DFT results

formula & system & theory & remark & result \\
\hline
clean TiN(100) & reaction [C6H5O]* + MoCl5 → Cl* + [C6H5O]MoCl4 at a full inhibitor layer of phenol (bound by phenol → C6H5O* + ½ H2; 5.6 per nm²), in-plane cell area 1.78 nm², pressure of the gas 10 Pa & transition-state theory on r²SCAN+rVV10 & not checked against measurements; from a constrained structure, not a true saddle; its electronic state is in doubt; the adsorbed precursor is ionized, so this holds only at about one per cell; with estimated vibrations & base-10 logarithm of the Arrhenius A factor for reaction from the adsorbed precursor state in s⁻¹ at 400 °C 10.8; log10[k(400 °C)/s⁻¹] for the adsorbed precursor state reacting -35.9 \\
amorphous HfO2 with 6.7 OH per nm² & reaction HfCl4 → HfCl3* + Cl* at a full inhibitor layer of pinacolborane (bound by HBpin + H* → BC6H12O2* + H2; 3.3 per nm²), 1.19 nm² cell, gas at 10 Pa & transition-state theory on r²SCAN+rVV10 & not checked against measurements; from a constrained structure, not a true saddle; one patch of a glass that a learned potential made; the top may be a constrained point on the way into the layer; with estimated vibrations & base-10 logarithm of the Arrhenius A factor for reaction from the adsorbed precursor state in s⁻¹ at 250 °C 11.4; log10[k(250 °C)/s⁻¹] for the adsorbed precursor state reacting -19.0 \\
clean (10-10) surface of ruthenium & reaction [C6H5N]H* + HfCl4 → [C6H5N]HfCl3* + HCl at a full inhibitor layer of aniline (bound by aniline → C6H6N* + ½ H2; 3.3 per nm²), in-plane cell area 0.92 nm², pressure of the gas 10 Pa & transition-state theory on r²SCAN+rVV10 & not checked against measurements; from a constrained structure, not a true saddle; r2SCAN+rVV10's magnetism here may be an artefact; with estimated vibrations & base-10 logarithm of the Arrhenius A factor for reaction from the adsorbed precursor state in s⁻¹ at 250 °C 13.1 \\
clean (111) surface of copper & reaction Hf(NMe2)4 → Hf(NMe2)3* + NMe2* (Hf(NMe2)4 = tetrakis(dimethylamido)hafnium) at a full inhibitor layer of octylphosphonic acid (bound by OctPO3H2 → PC8H18O3* + ½ H2; 5.4 per nm²), less one molecule per cell,, in-plane cell area 1.48 nm², pressure of the gas 10 Pa & transition-state theory on r²SCAN+rVV10 & not checked against measurements; a surface atom is drawn up, over an unknown barrier; from a constrained structure, not a true saddle; its electronic state is in doubt; the inhibitors move aside, over an unknown barrier; the reference layer relaxed to a lower form; with estimated vibrations & base-10 logarithm of the Arrhenius A factor for reaction from the adsorbed precursor state in s⁻¹ at 250 °C 9.9; log10[k(250 °C)/s⁻¹] for the adsorbed precursor state reacting -40.1 \\
wurtzite CoO(0001) with 5.7 bridging OH per nm² (a model of cobalt's native oxide) & reaction O-H* + Mo(NtBu)2(NMe2)2 → O-Mo(NtBu)(NHtBu)(NMe2)2* (Mo(NtBu)2(NMe2)2 = bis(tert-butylimido)bis(dimethylamido)molybdenum), 1.40 nm² cell, gas at 10 Pa & transition-state theory on r²SCAN+rVV10 & this method missed its lab check on sticking probabilities; with estimated vibrations & base-10 logarithm of the Arrhenius A factor for reaction from the adsorbed precursor state in s⁻¹ at 250 °C 12.7; log10[k(250 °C)/s⁻¹] for the adsorbed precursor state reacting 9.7 \\